Task: estimate the PBEsol ΔSCF on r²SCAN+rVV10 geometries result for a surface Si atom (bonded to 3 Si, and to Cl of the adsorbate; 0.3 Å below the adsorbate-free surface's top heavy atom) beside reacted SiH3Cl (split into SiH3 (on Si) and Cl (on Si)) on bare Si(100) in the p(2×2) buckled-dimer reconstruction (areal coverage of 0.85 per square nanometer) (remark: its lab check passed, but had no case like this; other products may be lower).
Answer: BE(Si 2p3/2) relative to E$_{vac}$ of the surface prior to adsorption (single-line experimental calibration) 105.09 eV and Si 2p3/2 chemical shift referenced to the substrate's own Si 2p3/2 line 0.74 eV

Q: What does HSE06 ΔSCF on r²SCAN+rVV10 geometries give for a Si atom (bonded to O and 3 C) of intact adsorbed SiMe3(OEt) on dried amorphous SiO2, with strained, exposed Si and 1.4 free OH per nm² (coverage 0.69 per nm²) (remark: its lab check passed, but had no case like this; one small patch, and a learned potential made the glass; the surface is metastable, as it has a lower form)?
A: The BE(Si 2p3/2) relative to E$_{vac}$ of the surface prior to adsorption (single-line experimental calibration) is 107.58 eV and the Si 2p3/2 chemical shift referenced to the substrate's own Si 2p3/2 line is -1.27 eV.